DFT results

According to r2SCAN, Co4CrMn3 [No. 139] has a per-atom electron population of the occupied Cr(3d) states of 5.0, an occupied Cr 3d band center relative to the Fermi level of -3.02 eV, a per-atom electron population of the occupied Mn(3d) states of 5.8, an occupied Mn 3d band center relative to the Fermi level of -2.30 eV, a per-atom electron population of the occupied Co(3d) states of 7.8 and an occupied Co 3d band center relative to the Fermi level of -2.29 eV.